| compound | system | functional | theoretical electronic band gap [eV] |
|---|---|---|---|
| trisodium bismuthide | (10-10) film, approximately 9 Å thick | DFT (PBEsol) | 0.00 |